At the HISS level, an O vacancy with added Cl near the interface of orthorhombic HfO₂(100) on amorphous SiO₂ (0.3 Å into the orthorhombic HfO2 from interface 1) (remark: one site in one model; includes a wider rearrangement of the stack; not checked against measurements) shows a binding energy (positive if bound) relative to a free Cl atom (charge +2 before and after) of -0.09 eV, a binding energy (positive if bound) relative to a free Cl atom (charge +1 before and after) of 4.15 eV, a binding energy (positive if bound) relative to a free Cl atom (charge 0 before and after) of 1.84 eV, a binding energy (positive if bound) relative to a free Cl atom (charge -1 before and after) of 3.12 eV, a binding energy (positive if bound) relative to a free Cl atom (Fermi level at mid-gap of orthorhombic HfO2) of 2.27 eV and a binding energy (positive if bound) relative to a free Cl atom (Fermi level at the CBM of orthorhombic HfO2) of 2.08 eV.
At the DFT-r2SCAN level, a regular Si-Si bond with an added Cl atom near the Si₄O₅N₂/Si(001) interface (1.0 Å into the Si from interface 1) (remark: one site in one model; not checked against measurements) shows a binding energy (positive if bound) relative to a free Cl atom (Fermi level at the VBM of Si) of 2.38 eV.